{"compound": "aqueous [Pd(NH3)(H2O)3]²⁺", "system": "square planar, singlet", "method": "B3LYP-D4/C-PCM with 12 explicit outer waters", "mean Pd–N(ammine) distance [angstrom]": 2.023, "d_avg(Pd–OH₂) [angstrom]": 2.050, "number of hydrogen bonds donated to outer-sphere water molecules": 7, "number of hydrogen bonds accepted from outer-sphere water molecules": 2}
{"compound": "aqueous [Pd(NH3)2(H2O)2]²⁺", "system": "square planar, singlet", "method": "B3LYP-D4/C-PCM with 12 explicit outer waters", "mean Pd–N(ammine) distance [angstrom]": 2.027, "d_avg(Pd–OH₂) [angstrom]": 2.075, "number of hydrogen bonds donated to outer-sphere water molecules": 7, "number of hydrogen bonds accepted from outer-sphere water molecules": 2}